- Ag2ZnSiTe4 (I-4), temperature: 900, bands: hse06, carriers: holes, doping: 19: strained cells' levels (r2SCAN, without spin-orbit coupling) hole deformation potential Ξ_h 2.6 eV
- NaAgIn2Se4 (P2/c): strained cells' levels (r2SCAN, without spin-orbit coupling) hole deformation potential Ξ_h 2.0 eV
- Na2CuSb (Cmcm), temperature: 600, bands: hse06, carriers: holes, doping: 19: strained cells' levels (r2SCAN, without spin-orbit coupling) hole deformation potential Ξ_h 1.5 eV
- Cs2NaPt3RhTe6 (R-3m), temperature: 300, bands: hse06, carriers: holes, doping: 19: strained cells' levels (r2SCAN, without spin-orbit coupling) hole deformation potential Ξ_h 1.7 eV